Calculated properties

formula, symmetry, system, theory, remark, net spin magnetic moment per cell [μ_B], maximum spin magnetic moment on a single atom [μ_B]
In2GaN3, P3m1, "Cd substituting for Ga (site 1 of 2), 1 in 6", LDA, doubtful, 0.400, 0.041
α-cristobalite silicon dioxide, P4₁2₁2, "neutral H interstitial defect, 24-atom supercell", WC, -, 1, 0.892
ordered Sb₂S₀.₅SeTe₁.₅, -, "Bi-on-Se substitution (6-fold site) in a sheet, 1 in every 4 substituted", GGA-PBEsol, doubtful, 0.301, 0.033
TiRuO₄, Cmmm, "In-on-Ti substitution, 1 in every 4 substituted", HSE, "doubtful: the cells may be in different spin or electronic states, so their differences needn't come from the stated change", 1, 1.757